DFT results

| formula | symmetry | method | polycrystalline shear modulus in the Voigt-Reuss-Hill approximation [GPa] | E_VRH [GPa] | c11 [GPa] | c12 [GPa] | c13 [GPa] | c33 [GPa] |
|---|---|---|---|---|---|---|---|---|
| Ag₂BC₂ | I4/mmm | PET-OMat-S (machine-learned potential) | 19.92 | 55.25 | 184.2 | 138.2 | 51.98 | 62.45 |